Calculated properties

At the HSE level, Ba4SbBiO [I4mm] shows an elastic tensor component C13 of 18.09 GPa, an elastic tensor component C33 of 52.54 GPa, an elastic tensor component C44 of 17.55 GPa, a Hill-averaged Poisson ratio of 0.245, a longitudinal acoustic velocity (polycrystalline average) of 3.220 km/s and a polycrystalline shear wave velocity of 1.872 km/s.
At the rev-vdW-DF2 level, AgTlS [P4/nmm] shows an elastic tensor component C13 of 31.58 GPa, an elastic tensor component C33 of 39.03 GPa, an elastic tensor component C44 of 1.38 GPa and a Hill-averaged Poisson ratio of 0.425.
According to GGA-PBEsol, RbLiCaTe2 [I-4m2] has an elastic tensor component C13 of 8.09 GPa, an elastic tensor component C33 of 25.28 GPa, an elastic tensor component C44 of 2.10 GPa and a Hill-averaged Poisson ratio of 0.340.
According to HSE, NiAu2Zn [P4/mmm] has an elastic tensor component C13 of 129.9 GPa, an elastic tensor component C33 of 182.2 GPa, an elastic tensor component C44 of 75.84 GPa, a Hill-averaged Poisson ratio of 0.350, a longitudinal acoustic velocity (polycrystalline average) of 3.867 km/s and a polycrystalline shear wave velocity of 1.856 km/s.
According to GGA-PBEsol, VPdS2 [P-6m2] has an elastic tensor component C13 of 75.02 GPa, an elastic tensor component C33 of 507.4 GPa, an elastic tensor component C44 of 33.63 GPa, a directionally averaged bare plasma frequency of 3.337 eV, a basal-plane Drude plasma energy ħω_p of 3.621 eV and a c-axis Drude plasma frequency of 2.680 eV.
According to GGA-PBEsol, YRh2Sn [I4/mmm] has an elastic tensor component C13 of 135.5 GPa, an elastic tensor component C33 of 196.8 GPa, an elastic tensor component C44 of 68.70 GPa, a directionally averaged bare plasma frequency of 4.536 eV, a basal-plane Drude plasma energy ħω_p of 2.486 eV and a c-axis Drude plasma frequency of 7.026 eV.
At the GGA-PBEsol level, RhCu [I41/amd] shows an elastic tensor component C13 of 187.9 GPa, an elastic tensor component C33 of 320.6 GPa, an elastic tensor component C44 of 116.7 GPa, a directionally averaged bare plasma frequency of 4.178 eV, a basal-plane Drude plasma energy ħω_p of 4.522 eV and a c-axis Drude plasma frequency of 3.388 eV.
At the GGA-PBEsol level, GaSi2Ge [R3m] shows an elastic tensor component C13 of 69.35 GPa, an elastic tensor component C33 of 103.7 GPa, an elastic tensor component C44 of 22.75 GPa, a directionally averaged bare plasma frequency of 9.111 eV, a basal-plane Drude plasma energy ħω_p of 7.697 eV and a c-axis Drude plasma frequency of 11.43 eV.